Within r2SCAN meta-GGA, the (10-10) hexagonal Sc6PtSe2 surface (P-62m, No. 189) (12.9 Å thick layer) is found to have a mean nearest-neighbour distance of 2.740 Å, a slab thickness d between the centres of the outermost atoms of 11.07 Å and a shortest interatomic distance of 2.591 Å.
rhombohedral EuCa6 (R-3, No. 148) was studied in r2SCAN meta-GGA, where its magnetization M equals 1.12 μ_B/atom.
Within r2SCAN meta-GGA, rhombohedral CdAlSbSe (R3m, No. 160) is found to have a hole conductivity effective mass (directional harmonic mean) of 0.212 mₑ.
S on the Br site (2-fold site) in tetragonal Rb2NaScBr6 (I4/m, No. 87) (substitution level 1/30) was studied in r²SCAN+rVV10, where its energy of substitution equals 2.86 eV.
the (100) tetragonal Ni5Ga2Si surface (I4/mmm, No. 139) (7.3 Å thick layer) was studied in r2SCAN meta-GGA, where its electronic DOS in a window of about ±0.2 eV centered on the Fermi energy equals 0.702 states/eV per atom.
tetragonal Ba2YTaO6 was studied in HSE06 hybrid DFT, where its unit-cell parameter a equals 5.952 Å, its c equals 8.466 Å, its calculated density equals 7.091 g/cm3, its mean nearest-neighbour distance equals 2.185 Å and its shortest interatomic distance equals 1.993 Å.
Sb on the S site in tetragonal Li2CuAsS4 (I-42m, No. 121) (substitution level 1/20) was studied in vdW-DF2 (remark: doubtful: it includes the strain energy of another functional's geometry), where its energy of substitution equals 2.13 eV.
Within DFT (PBEsol), monoclinic La2ZnCd2Ga2 (Cm, No. 8) is found to have a bulk modulus B0 of 65 GPa.
Within r2SCAN meta-GGA, neutral Sc on the Cr site in rhombohedral ScCrS3 (R-3, No. 148) (30-atom cell, μi = μi(pure element)) is found to have an E_f of -2.77 eV.
Pt substituting for Nb in 2H-NbSe2 (P63/mmc) (1 in 8) was studied in r²SCAN+D3(BJ), where its energy of substitution equals 2.08 eV.
the (010) monoclinic Nb2CoSi2 surface (C2/m, No. 12) (5.5 Å thick layer) was studied in HSE12s (remark: doubtful: it includes the strain energy of another functional's geometry), where its specific surface energy equals 3.05 J m⁻².
The (11-20) surface of CaZnSbH (R-3m) (6.5 Å film) was studied in MACE-MPA-0 (machine-learned potential), where its specific surface energy equals 0.50 J m⁻².
Within r2SCAN meta-GGA, Si substituting for P in LaPS (Pnma) (12.5% Si) is found to have a unit-cell parameter a of 5.762 Å, a length of lattice vector b of 5.648 Å, a c of 17.32 Å, an average nearest-neighbor distance at the 2-coordinate dopant site of 2.275 Å and a relative change in mean atomic volume of 0.537 %.
Within DFT (PBEsol), neutral vanadium on the Ac site in tetragonal AcZn2VN4 (I-42m, No. 121) (32-atom supercell) is found to have a calculated HOMO-LUMO gap of 0.203 eV.
Ag on the Zn site (site 2 of 3) in orthorhombic Sr2AuZn4Sn3 (C222, No. 21) (substitution level 1/12) was studied in HSE06 hybrid DFT, where its electronic DOS in a window of about ±0.4 eV centered on the Fermi energy equals 0.284 states/eV per atom.
Within rev-vdW-DF2, a neutral Ti vacancy (site 4 of 4) in ZrNbTi6Si8 (P2/m) (32-atom cell) is found to have an electronic DOS in a window of about ±0.4 eV centered on the Fermi energy of 0.616 states/eV per atom.
Within HSEsol, the (11-20) surface of CsSrBr3 (R3c) (16.7 Å film) is found to have a calculated band gap Eg of 5.26 eV.
Within DFT (PBEsol), orthorhombic RaAg2SnSe4 (I222, No. 23) is found to have a G_VRH of 12.51 GPa, a VRH Young's modulus of 33.25 GPa, a ν_VRH of 0.329, a polycrystalline longitudinal elastic wave velocity vl of 2.762 km/s, a transverse sound velocity vt of the polycrystalline aggregate of 1.393 km/s and a θD from the mean sound velocity of 152.7 K.
Within SevenNet-l3i5+D3(BJ) (machine-learned potential), Cl on the O site in rhombohedral Ba2ScBiO6 (R-3, No. 148) (substitution level 1/18) is found to have an energy of substitution of 1.42 eV.
Within HSE12, ThIrSi3 (I4mm) is found to have an electronic DOS in a window of about ±0.4 eV centered on the Fermi energy of 0.271 states/eV per atom.
Within HSE06 hybrid DFT, a slab cut parallel to the (110) plane of MoPtPd (~11 Å thick, indexed on the ordered crystal's axes, outermost Pd replaced by Ag) is found to have an electronic DOS in a window of about ±0.2 eV centered on the Fermi energy of 0.455 states/eV per atom.
Within vdW-DF2, the (001) surface of Y5Fe2 (C2/c) (10.3 Å film) (remark: doubtful: it includes the strain energy of another functional's geometry) is found to have a specific surface energy of 1.09 J m⁻².
Within HSE06 hybrid DFT, the (010) monoclinic In2B2As3Sb surface (Cm, No. 8) (7.4 Å thick layer) is found to have an electron affinity (EA) of 4.12 eV.
monoclinic InSbS3 (C2/m, No. 12) was studied in DFT-LDA (remark: doubtful: it includes the strain energy of another functional's geometry), where its ΔEf equals -0.44 eV atom⁻¹.